Simulation summary

ordered PbZr0.5Ti0.5O3 (space group No. 160), Re_Zr defect / r2SCAN with HSE06 band edges (remark: a charge may not be stable) / zero-phonon line (ZPL) for electron capture at q = +3: 1.97 eV / E_rel (e⁻ capture at q = +3): 0.72 eV / average phonon energy ⟨ħω⟩ for electron trapping at a defect of charge +3: 78 meV / classical barrier height Eb for radiationless electron capture at defect charge +3: 0.54 eV / full width at half maximum of the emission band at room temperature for electron capture at charge +3: 0.59 eV
ordered AlSb0.5As0.5 (space group No. 115), Sr_Al defect, ordered alloy / HSE06 (remark: a charge may not be stable; not checked against measurements) / zero-phonon line (ZPL) for electron capture at q = 0: 0.94 eV
zinc blende AlAs, Re_Al defect / HSE06 / zero-phonon line (ZPL) for electron capture at q = +1: 1.35 eV / E_rel (e⁻ capture at q = +1): 0.10 eV / PL band maximum ħω_max for radiative capture of a CBM electron in charge state +1: 1.24 eV / full width at half maximum of the emission band at room temperature for electron capture at charge +1: 0.17 eV
YAG (Al5Y3O12) (space group No. 230), Ca_Al defect, Wyckoff 16a site, 6-fold coordinated by O, mean neighbour distance 1.92 Å / r2SCAN with HSE06 band edges + a polaron self-interaction correction (remark: a charge may not be stable; this method missed its lab check on levels) / zero-phonon line (ZPL) for electron capture at q = 0: 5.04 eV / E_rel (e⁻ capture at q = 0): 1.38 eV / average phonon energy ⟨ħω⟩ for electron trapping at a defect of charge 0: 64 meV / S (Huang–Rhys, lower bound) for e⁻ capture at q = 0: 21.6 / classical barrier height Eb for radiationless electron capture at defect charge 0: 2.43 eV / full width at half maximum of the emission band at room temperature for electron capture at charge 0: 0.76 eV
Al7BN8 (space group No. 8), Ni_Al defect, ordered alloy, Wyckoff position 4b, coordinated by 4 N at an average distance of 1.90 Å / HSE06 (remark: this method missed its lab check on levels) / zero-phonon line (ZPL) for electron capture at q = 0: 3.21 eV / E_rel (e⁻ capture at q = 0): 0.81 eV / average phonon energy ⟨ħω⟩ for electron trapping at a defect of charge 0: 85 meV / classical barrier height Eb for radiationless electron capture at defect charge 0: 1.76 eV / PL band maximum ħω_max for radiative capture of a CBM electron in charge state 0: 2.39 eV / full width at half maximum of the emission band at room temperature for electron capture at charge 0: 0.64 eV
MgZnO2 (space group Pmc21), In on Mg's site, an ordered alloy / DD-RSH-CAM (remark: a lower state may be missing; this method missed its lab check on levels) / zero-phonon line (ZPL) for hole capture at q = 0: 5.33 eV / Franck–Condon shift for hole capture at charge 0: 0.45 eV / average phonon energy ⟨ħω⟩ for hole trapping at a defect of charge 0: 71 meV / lower-bound estimate of the Huang–Rhys parameter S for hole trapping in charge state 0: 6.3 / classical NMP hole-capture barrier (initial charge state 0): 13.32 eV / peak photon energy emitted if hole capture by the 0 charge state is radiative: 4.88 eV
zinc-blende AlP (space group F-43m), Pt on Al's site / r2SCAN with HSE06 band edges / zero-phonon line (ZPL) for hole capture at q = -1: 1.31 eV / Franck–Condon shift for hole capture at charge -1: 0.16 eV / average phonon energy ⟨ħω⟩ for hole trapping at a defect of charge -1: 44 meV / lower-bound estimate of the Huang–Rhys parameter S for hole trapping in charge state -1: 3.7 / classical NMP hole-capture barrier (initial charge state -1): 2.01 eV / luminescence band width at room temperature for capture of a hole by the defect with charge -1: 0.24 eV
ordered Mg0.5Zn0.5Se (space group No. 115), Co_Mg defect, ordered alloy / r2SCAN+rVV10 with HSE06 band edges (remark: this method missed its lab check on levels) / zero-phonon line (ZPL) for electron capture at q = +1: 2.67 eV / E_rel (e⁻ capture at q = +1): 0.24 eV / average phonon energy ⟨ħω⟩ for electron trapping at a defect of charge +1: 28 meV / S (Huang–Rhys, lower bound) for e⁻ capture at q = +1: 8.6 / classical barrier height Eb for radiationless electron capture at defect charge +1: 6.02 eV / full width at half maximum of the emission band at room temperature for electron capture at charge +1: 0.28 eV
Al4Sb3As (space group P-43m), interstitial Ru, an ordered alloy / HSE06 (remark: a lower state may be missing; this method missed its lab check on levels) / zero-phonon line (ZPL) for electron capture at q = +1: 0.80 eV / E_rel (e⁻ capture at q = +1): 0.14 eV / average phonon energy ⟨ħω⟩ for electron trapping at a defect of charge +1: 25 meV / S (Huang–Rhys, lower bound) for e⁻ capture at q = +1: 5.5 / classical barrier height Eb for radiationless electron capture at defect charge +1: 0.78 eV / PL band maximum ħω_max for radiative capture of a CBM electron in charge state +1: 0.66 eV
ordered In0.25Al0.75P (space group No. 215), Ir_Al defect, ordered alloy / DD-RSH-CAM / zero-phonon line (ZPL) for electron capture at q = +1: 1.65 eV / E_rel (e⁻ capture at q = +1): 0.16 eV / average phonon energy ⟨ħω⟩ for electron trapping at a defect of charge +1: 35 meV / S (Huang–Rhys, lower bound) for e⁻ capture at q = +1: 4.5 / classical barrier height Eb for radiationless electron capture at defect charge +1: 3.43 eV / PL band maximum ħω_max for radiative capture of a CBM electron in charge state +1: 1.49 eV
rhombohedral AlLaO3, Gd_Al defect / r2SCAN with HSE06 band edges + a polaron self-interaction correction / zero-phonon line (ZPL) for electron capture at q = +1: 4.60 eV / E_rel (e⁻ capture at q = +1): 1.31 eV / average phonon energy ⟨ħω⟩ for electron trapping at a defect of charge +1: 58 meV / S (Huang–Rhys, lower bound) for e⁻ capture at q = +1: 22.5 / classical barrier height Eb for radiationless electron capture at defect charge +1: 2.06 eV / full width at half maximum of the emission band at room temperature for electron capture at charge +1: 0.72 eV
cubic perovskite TiSrO3, Ag_i defect / r2SCAN with HSE06 band edges (remark: a lower state may be missing) / zero-phonon line (ZPL) for hole capture at q = +1: 1.70 eV / Franck–Condon shift for hole capture at charge +1: 0.86 eV / classical NMP hole-capture barrier (initial charge state +1): 0.20 eV